Relaxed structures from a DFT study of the gas-phase protolysis Cu(P(CH3)3)(acac) + N2H4 → Cu(P(CH3)3)(NH2NH) + Hacac; Hacac: acetylacetone (enol), acac: acetylacetonate

They can include metastable forms and fragments. Learned potentials proposed many of the starting structures.

The reactants' complex (8 C, 1 Cu, 20 H, 2 N, 2 O and 1 P atoms, singlet), relaxed in ωB97X-D3(BJ):
34
pbc="F F F"
Cu -0.509 0.373 0.399
C 3.654 -0.562 -0.635
H 4.147 0.379 -0.347
H 4.306 -1.407 -0.375
H 3.515 -0.532 -1.727
C 2.29 -0.632 0.032
O 1.505 0.323 -0.238
C 2.024 -1.728 0.881
H 2.824 -2.46 0.999
C 0.828 -1.976 1.598
C 0.77 -3.22 2.469
H -0.034 -3.876 2.097
H 0.498 -2.927 3.496
H 1.714 -3.78 2.487
O -0.216 -1.269 1.594
C -1.042 0.756 -2.829
H -0.515 -0.197 -2.984
H -1.735 0.936 -3.666
H -0.283 1.551 -2.798
P -1.902 0.698 -1.223
C -3.2 -0.548 -1.525
H -2.729 -1.534 -1.645
H -3.867 -0.598 -0.652
H -3.794 -0.314 -2.423
C -2.861 2.252 -1.248
H -3.467 2.346 -2.162
H -2.167 3.103 -1.183
H -3.524 2.286 -0.37
N 1.054 2.596 1.612
H 1.56 2.099 0.883
H 1.689 2.753 2.389
N -0.017 1.736 2.006
H -0.77 2.307 2.368
H 0.255 1.066 2.721
